Within DFT (LDA), brookite TiO2 with 2 Ga for Ti and 1 O vacancy in 16 formula units (lowest arrangement found, stress-free) (remark: the same calculation in r2SCAN+rVV10 missed its lab check; these methods wrongly put other TiO2 phases below rutile; the brookite cell's phonons weren't tested) is found to have a ΔE vs. rutile of -19.8 meV per formula unit. Within HSE06 on r2SCAN+rVV10 geometries, Mg-substituted TiO2 in the brookite phase (1 Mg replacing Ti, 1 O vacancy, 8-f.u. cell) (energetically preferred among sampled configurations, mechanically free) (remark: the same calculation in r2SCAN+rVV10 missed its lab check; these methods wrongly put other TiO2 phases below rutile; the brookite cell's phonons weren't tested) is found to have a ΔE vs. rutile of -66.2 meV per formula unit. the anatase polymorph of TiO2 with 1 Ga and 1 Sb incorporated substitutionally at Ti sites for every 8 formula units (energetically preferred among sampled configurations, mechanically free) was studied in DFT (LDA) (remark: the same calculation in r2SCAN+rVV10 missed its lab check; these methods wrongly put other TiO2 phases below rutile), where its ΔE vs. rutile equals 37.4 meV per formula unit. TiO2 (α-PbO2 prototype, 16 f.u.) with 1 Sc-for-Ti and 1 Ta-for-Ti substitutions (energetically preferred among sampled configurations, mechanically free) was studied in HSE06 on r2SCAN+rVV10 geometries (remark: the same calculation in r2SCAN+rVV10 missed its lab check; these methods wrongly put other TiO2 phases below rutile; the α-PbO2-type cell's phonons weren't tested), where its ΔE vs. rutile equals -12.5 meV per formula unit. Within r2SCAN+rVV10, α-PbO2-type TiO2 with 2 W for Ti and 1 Ti vacancy in 8 formula units (energetically preferred among sampled configurations, mechanically free) (remark: this method missed its lab check; these methods wrongly put other TiO2 phases below rutile; the α-PbO2-type cell's phonons weren't tested) is found to have a ΔE vs. rutile of 31.2 meV per formula unit. Within DFT (LDA), anatase TiO2 with 2 Al for Ti and 1 O vacancy in 8 formula units (lowest arrangement found, stress-free) (remark: the same calculation in r2SCAN+rVV10 missed its lab check; a lower form of the rutile cell exists; the anatase cell is partly reconstructed; a lower form of the anatase cell exists; these methods wrongly put other TiO2 phases below rutile) is found to have a ΔE vs. rutile of -59.2 meV per formula unit. Within DFT (LDA), substitutionally doped TiO2 (α-PbO2 prototype, 8 formula units) with Y occupying 1 of the Ti sites and F occupying 1 of the O sites (energetically preferred among sampled configurations, mechanically free) (remark: the same calculation in r2SCAN+rVV10 missed its lab check; the α-PbO2-type cell is partly reconstructed; these methods wrongly put other TiO2 phases below rutile; the α-PbO2-type cell's phonons weren't tested) is found to have a ΔE vs. rutile of -46.8 meV per formula unit. anatase TiO2 with 1 La for Ti and 1 Ta for Ti in 16 formula units (lowest arrangement found, stress-free) was studied in DFT (LDA) (remark: the same calculation in r2SCAN+rVV10 missed its lab check; the rutile cell is partly reconstructed; the rutile cell can't hold a distortion that may lower it; these methods wrongly put other TiO2 phases below rutile), where its ΔE vs. rutile equals -25.4 meV per formula unit.